DFT results

Zr (No. 194), antimony diffusing by the vacancy mechanism, on Zr's site, paired with a vacancy of Zr / DFT-r2SCAN / magnetic moment of Sb at the transition state: 0 μB / relaxation volume at the saddle point: -10.2 Å3 / shortest Sb–Zr separation in the transition-state geometry: 2.88 Å